We ran GAM on Ir2ZnAl in Pm-3m (remark: doubtful) and found that its D(E) averaged from about 0.4 eV below to about 0.4 eV above EF is 0.290 states/eV per atom.
When HfTa5C3Ge3 in P3m1 is calculated with revTPSS, the D(E) averaged from about 0.4 eV below to about 0.4 eV above EF is 0.574 states/eV per atom.
When PtBiS in P213 is calculated with r²SCAN, the D(E) averaged from about 0.4 eV below to about 0.4 eV above EF is 0.421 states/eV per atom.
When TiNiPt2AlGa in Amm2 is calculated with HSE, the D(E) averaged from about 0.4 eV below to about 0.4 eV above EF is 0.499 states/eV per atom.
We ran r2SCAN+SOC on W2O5 in C2/c (-3% biaxial strain in the (001) plane) and found that its D(E) averaged from about 0.4 eV below to about 0.4 eV above EF is 0.309 states/eV per atom.
We ran r²SCAN on Fe2S3N in C2/m (C2/m site ordering, fraction of unlike pairs = 50%) and found that its D(E) averaged from about 0.4 eV below to about 0.4 eV above EF is 0.372 states/eV per atom and its energy relative to the Pm ordering is 8.067 meV atom⁻¹.
When Hf2Sn3Te10 in P-3m1 is calculated with rev-vdW-DF2, the D(E) averaged from about 0.4 eV below to about 0.4 eV above EF is 0.455 states/eV per atom.
We ran GGA-PBEsol on CuInSn in I-4m2 and found that its D(E) averaged from about 0.4 eV below to about 0.4 eV above EF is 0.342 states/eV per atom and its energy relative to the P42/mmc ordering is -4.257 meV atom⁻¹.